{"compound": "CrB-type niobium monoboride", "space_group": "Cmcm", "method": "rev-vdW-DF2", "density of states within about 0.2 eV of the Fermi energy [states/eV per atom]": 0.241, "average vF [10⁵ m/s]": 5.942}
{"compound": "GaAl4PAs4", "space_group": "Imm2", "method": "DFT-r2SCAN", "longest Ga bond length in the first coordination shell [Å]": 2.456}
{"compound": "Cs3K2AgSb2", "space_group": "R-3m", "method": "OFR2", "E_f [eV per atom]": -0.48}
{"compound": "ordered AlP0.8As0.2", "space_group": "Imm2", "system": "pressure: 4 GPa", "method": "DFT-r2SCAN", "lowest optical-branch frequency at the BZ center (negative for an imaginary mode) [1/cm]": 93.26, "lattice thermal conductivity (κxx + κyy + κzz)/3 at room temperature [W m-1 K-1]": 51.27, "mean phonon thermal conductivity κph at room temperature, excluding phonon-isotope scattering [W m-1 K-1]": 51.27}
{"compound": "Rb2PtP2", "space_group": "Cmcm", "method": "PET-OMAD-S (machine-learned potential)", "E_f [eV per atom]": -0.53}
{"compound": "ZrNbV4", "space_group": "F-43m", "method": "DFT-r2SCAN", "mean atomic volume [A^3/atom]": 15.7}
{"compound": "CrCu3Te4", "space_group": "P-43m", "method": "DFT-PBEsol", "K0 [GPa]": 30}
{"compound": "ordered In0.5Al0.5N", "space_group": "P3m1", "method": "LAK", "mh* (harmonic average over directions) [m0]": 0.544}
{"compound": "LaScIn2O6", "space_group": "R-3", "system": "+1.6% uniaxial strain along [11-20]", "method": "DFT-r2SCAN", "total (electronic + ionic) dielectric constant": 15.7}
{"compound": "InGa3P3As", "space_group": "R3m", "system": "(0001)-plane biaxial strain: -1.5%", "method": "GFN1-xTB (tight binding)", "lowest optical-branch frequency at the BZ center (negative for an imaginary mode) [1/cm]": 32.56}
{"compound": "TiSnS4", "space_group": "P-3m1", "system": "(0001)-plane biaxial strain: +2.25%", "method": "SOGGA11-X", "calculated band gap [eV]": 2.92}
{"compound": "ScNaTe2", "space_group": "R3m", "method": "DFT-r2SCAN", "E_f [eV per atom]": -1.35}